| Compound | Symmetry | Case | Theory | Theoretical band-gap energy [eV] |
|---|---|---|---|---|
| Sn2Ge2SSe3 | R3m | +0.75% uniaxial strain along [11-20] | HSE06 hybrid DFT | 0.39 |